| compound | symmetry | method | enthalpy of formation [eV per atom] |
|---|---|---|---|
| ZnCd$_{6}$Se$_{3}$Te$_{4}$ | No. 8 | PET-OMat-S (machine-learned potential) | -0.5 |